Computed values

Formula & Symmetry & Functional & Result \\
\hline
Y3AsP2 & I4/mmm & r2SCAN & avg. Bader vol. (Y) 15.2 Å³; avg. Bader vol. (As) 32.6 Å³; avg. Bader vol. (P) 31.5 Å³ \\
monoclinic NaCoNbS$_3$ & P2$_1$/m & r2SCAN & avg. Bader vol. (Na) 9.5 Å³; avg. Bader vol. (Co) 11.3 Å³; avg. Bader vol. (Nb) 12.3 Å³; avg. Bader vol. (S) 25.9 Å³ \\